Simulation summary

SrTl2O2 (R-3m) by r²SCAN0 → calculated Eg 3.36 eV
VIr3 (P63/mmc), (10-10)-oriented surface, 9.4 Å slab by DFT-r2SCAN → E_surf 3.05 J/m²
fluorite neptunia, (111)-oriented surface, 12.3 Å slab by DFT-PBEsol → net magnetic moment μ 1.00 μ_B/atom
Ti2SiAs3 (P-4m2) by DFT-r2SCAN → density of states N(E) averaged over approximately EF ± 0.4 eV 0.314 states/eV per atom
ordered Fe3Ge0.5Si0.5 (P4/mmm), neutral Ge vacancy (V(Ge)), 32-atom cell, μi = μi(pure element) by DFT-PBEsol → ΔEf 2.72 eV
MnSeF (P3m1), sheet, 4 layers by LDA+U → net magnetic moment μ 1.36 μ_B/atom
ordered Hf0.5Zr0.5Ge (R-3m), neutral Ge vacancy (V(Ge)), 52-atom cell, μi = μi(pure element) by optB88-vdW (remark: doubtful: it includes the strain energy of another functional's geometry) → ΔEf 2.65 eV
delta′-NbN (P63/mmc) by optB86b-vdW → density of states N(E) averaged over approximately EF ± 0.4 eV 0.220 states/eV per atom
WMo3S2Te6 (Pm), neutral Mo vacancy (site 1 of 3), 24-atom cell by r²SCAN+D3(BJ) → average outward displacement of the defect's nearest neighbors 0.038 angstrom, maximum host-atom displacement 0.562 angstrom
Ti8CO4 (P-4m2), neutral native Ti interstitial (Ti(i)), 26-atom cell, μi = μi(pure element) by DFT-r2SCAN → ΔEf 5.49 eV
Mg2NiCu (Fm-3m) by MACE-MPA-0 (machine-learned potential) (remark: without LO-TO splitting) → highest optical phonon frequency at Γ 272 cm^-1
In5Sn2 (C2/m), (001)-oriented surface, 14.7 Å slab by DFT-HSE06 (remark: doubtful) → density of states N(E) averaged over approximately EF ± 0.2 eV 0.436 states/eV per atom